Computed values

Task: estimate the optB86b-vdW result for 1T-titanium(IV) selenide.
Answer: average DOS within approximately ±0.2 eV of the Fermi level 0.316 states/eV per atom and Fermi-surface average of vF 4.171 10⁵ m/s